Simulation summary

amorphous SiO2 with 4.1 OH per nm², tris(dimethylamino)(methyl)silane adsorbed, 1.45 nm² cell by transition-state theory on optB88-vdW//r2SCAN+rVV10 (remark: not checked against measurements; one patch of a glass that a learned potential made; the slab has a lower form) -> Arrhenius Ea for molecular desorption at 250 °C 1.37 eV, log10 of the molecular desorption rate constant in s⁻¹ at 150 °C 4.1, log10 of the molecular desorption rate constant in s⁻¹ at 250 °C 7.2, log10 of the molecular desorption rate constant in s⁻¹ at 350 °C 9.3, log10 of the molecular desorption rate constant in s⁻¹ at 450 °C 10.8